DFT results

wurtzite AlN [P63mc], Cr on Al's site, charge -1, spin 2, about C3v symmetry, nucleus: Al with 4 N at 1.83 to 1.91 Å, 3.12 Å from the atom with the most spin, mean of 6 alike | DD-PBE0 on HSE06 geometries | quadrupole coupling eQVzz/h of ²⁷Al: -5.06 MHz | net spin on the atom (in its Voronoi cell): 0.019 electrons